With PET-OMat-S (machine-learned potential), we obtain for Na₆BiP (P-3m1) (2 + 2 superlattice) an E_form of -0.34 eV per atom. Calculations on CoNiAg₂Cu₄ (P4/nmm) (2 + 2 superlattice) with DFT (PBEsol) yield a D(E) averaged from about 0.4 eV below to about 0.4 eV above EF of 0.799 states/eV per atom, a spin polarization around the Fermi energy of -44.53 % and a largest single-site spin moment (m_max) of 1.476 μB.